Computed values

When a Zn-for-Pb substitution in rock-salt lead selenide (1 in 16) is calculated with DSH, the calculated width of the largest electronic gap close to EF is 0.646 eV and the calculated E_gap (HOMO-LUMO) is 0.646 eV. In experiments on undoped PbSe (NaCl type, Fm-3m), the band gap is 0.26 eV (at L).

When the (100) HgPb2S3 surface [C2/m, No. 12] (18.0 Å film) is calculated with LDA, the valence band maximum below the vacuum level is 4.71 eV.

When a Zr-for-Sr substitution in Zn2NiSr2P3 [P63/mmc, No. 194] (1 in 12) is calculated with r2SCAN+rVV10, the DOS within ~0.4 eV of EF is 0.232 states/eV per atom.

We ran r2SCAN on a substitutional Y impurity in rhombohedral bismuth [R-3m, No. 166] (1 in 32) and found that its a is 4.537 angstrom, its c lattice constant is 12.09 angstrom, its average distance from the dopant site to its 6 nearest neighbors is 3.275 angstrom and its relative variation of the volume per atom is -2.363 %.

When TiGaO3 [R3c] is calculated with PBEsol, the V/N is 10.2 Å3/atom.

We ran r2SCAN on a Ni-for-Au substitution in Al3Au2Y3 [P31m, No. 157] (1 in 6) and found that its a is 7.227 angstrom, its c lattice constant is 3.903 angstrom, its average distance from the dopant site to its 9 nearest neighbors is 2.846 angstrom and its relative variation of the volume per atom is -1.614 %.

When RhMg2Ca8 [C2/m, No. 12] is calculated with PET-MAD-S 1.6 (machine-learned potential), the G_Hill is 11.71 GPa, the Hill-averaged Young's modulus is 30.34 GPa, the Hill-averaged Poisson ratio is 0.296, the aggregate compressional wave velocity VP is 4.369 km s⁻¹, the polycrystalline transverse sound velocity is 2.353 km s⁻¹ and the Debye temperature from elastic wave velocities is 242.1 K.

When a neutral Te vacancy in KRb2TeH [P4/mmm, No. 123] (40-atom cell) is calculated with TM, the calculated width of the largest electronic gap close to EF is 1.936 eV and the calculated E_gap (HOMO-LUMO) is 0.322 eV.

We ran optPBE-vdW on the (10-10) Pd7Rh2 surface [P-31m, No. 162] (16.3 Å film) and found that its vacuum work function is 4.95 eV.

We ran PBEsol on the (001) SiGe surface [Pmma, No. 51] (16.6 Å film, hydrogen-capped) and found that its valence band maximum below the vacuum level is 4.51 eV.

We ran GAM on Au substituting for Mg in Mg2V2O7 [C2/c] (1 in 8) and found that its total spin magnetic moment of the cell is 0.999 μB and its maximum atom-resolved spin moment is 0.453 μB.

We ran PET-OMAD-S (machine-learned potential) on Pt2YBa [P4/mmm, No. 123] (remark: without LO-TO splitting) and found that its ω_max(Γ) is 180 cm-1.

When a Bi-for-Se substitution (site 1 of 3) in Ti2Hf2S5Se3 [Pm, No. 6] (1 in 6) is calculated with rVV10, the ΔE_sub is 2.20 eV.

When a neutral Cu vacancy in copper disulfide (CuS2) [R-3m, No. 166] (24-atom cell, Cu-rich) is calculated with PBEsol, the defect formation energy is 0.71 eV.

When a neutral Rh antisite on the Sn site in SnRh4Sc5 [P4/mmm, No. 123] (40-atom cell) is calculated with r2SCAN, the mean outward displacement of first-shell atoms from the defect site is -0.067 angstrom and the maximum host-atom displacement Δr_max is 0.117 angstrom.

When Ti substituting for Fe in LiLa2FeO6 [R-3] (1 in 4) is calculated with PBEsol+DMFT (remark: not the ground state), the largest long-lived d-shell local moment in the paramagnetic state is 2.792 μB and the largest instantaneous d-electron local moment is 3.071 μB.